When the La$_6$SbTe$_3$S$_2$ (010) surface (C2/m, monoclinic) (film 6.5 angstroms in thickness) is calculated with r2SCAN meta-GGA, the nearest-neighbor distance averaged over all atoms is 3.036 Å, the slab thickness d between the centres of the outermost atoms is 4.841 Å and the min. internuclear distance is 2.937 Å.
We ran r2SCAN meta-GGA on the (100) surface of Ba-Ga-Al compound BaGa$_3$Al (I4mm, tetragonal) (film 11.4 angstroms in thickness) and found that its nearest-neighbor distance averaged over all atoms is 2.819 Å, its slab thickness d between the centres of the outermost atoms is 9.385 Å and its min. internuclear distance is 2.622 Å.
We ran r2SCAN meta-GGA on the (100) surface of Pt-Au compound PtAu (Cmmm, orthorhombic) (film 9.7 angstroms in thickness) and found that its nearest-neighbor distance averaged over all atoms is 2.709 Å, its slab thickness d between the centres of the outermost atoms is 8.409 Å and its min. internuclear distance is 2.635 Å.
We ran r2SCAN meta-GGA on the GaAl$_2$PAs$_2$ (001) surface (Immm, orthorhombic) (film 11.3 angstroms in thickness) and found that its nearest-neighbor distance averaged over all atoms is 2.494 Å, its slab thickness d between the centres of the outermost atoms is 9.628 Å and its min. internuclear distance is 2.356 Å.
When the (100) surface of Th-Pt compound ThPt$_2$ (I4/mmm, tetragonal) (film 6.2 angstroms in thickness) is calculated with r2SCAN meta-GGA, the nearest-neighbor distance averaged over all atoms is 2.821 Å, the slab thickness d between the centres of the outermost atoms is 4.107 Å and the min. internuclear distance is 2.754 Å.
We ran r2SCAN meta-GGA on the (11-20) surface of HgGe2S2 (R-3m) (5.4 Å film) and found that its nearest-neighbor distance averaged over all atoms is 2.481 Å, its slab thickness d between the centres of the outermost atoms is 3.537 Å and its min. internuclear distance is 2.249 Å.
When the CsAuClF$_2$ (010) surface (C2/m, monoclinic) (film 9.8 angstroms in thickness) is calculated with r2SCAN meta-GGA, the nearest-neighbor distance averaged over all atoms is 2.249 Å, the slab thickness d between the centres of the outermost atoms is 9.097 Å and the min. internuclear distance is 1.922 Å.
When a sheet of In$_2$Ga$_2$Se$_3$Te (Pm, monoclinic) (3 monolayers) is calculated with r2SCAN+D3(BJ), the nearest-neighbor distance averaged over all atoms is 2.579 Å, the vertical distance between the top and bottom atoms is 22.05 Å and the mean layer spacing is 8.411 Å.